Computed values

MnSc2PuO8 [Cmmm] / r²SCAN shifted to the HSE06 gap / refractive index na at 589 nm: 2.65 / index of refraction along b at a wavelength of 589 nm: 2.48 / real part of the refractive index for E ∥ c at 589 nm: 3.16
Ca3Rh2Ga3 [Pnma] / DFT (r2SCAN) / electron occupation of the 4d subshell per rhodium atom: 8.6 / occupied Rh 4d band center relative to the Fermi level: -2.48 eV / electron occupation of the 4s subshell per gallium atom: 1.4 / occupied Ga 4s band center relative to the Fermi level: -6.42 eV / electron occupation of the 4p subshell per gallium atom: 2.5 / occupied Ga 4p band center relative to the Fermi level: -2.27 eV